Crystal & System & Functional & Remark & Result \\
\hline
Ruddlesden-Popper Ba3Zr2O7 & stress-free, space group Cmcm, the ideal Ruddlesden-Popper cell's axes a ≤ b, single domain at 0 K and fixed strain & LDA & not checked against measurements; functionals give different space groups & large-signal ε$_r$ (E ∥ b, ±1 MV/cm) 46.5; electric-field-induced polarisation in the b direction under 1 MV/cm 4.03 μC/cm2; stored energy density U under an electric field of 1 MV/cm along b 2.00 J/cm³ \\
rutile polymorph of TiO$_2$ & (100) film strained 50% of the way to the lattice of MoO2, space group Pnnm, the ideal rutile cell's axes, single domain at 0 K and fixed strain & r²SCAN+rVV10 with PBEsol's Born charges and ε∞ & this method missed its lab check; undoped rutile TiO2 comes out much too soft & ΔD/(ε$_0$ ΔE) normal to the film between E = ±1 MV/cm 153; induced OOP polarization at a bias field of 1 MV/cm 13.46 μC/cm2; electrostatic energy density stored at 1 MV/cm along the film normal 6.40 J/cm³ \\